DFT results

Within PET-OMAD-S (machine-learned potential), CdGa4P4S in R3m is found to have a volume of 21 Å3/atom.
Within PBEsol, MgHg4S2Se3 in Imm2 is found to have a volume of 27 Å3/atom.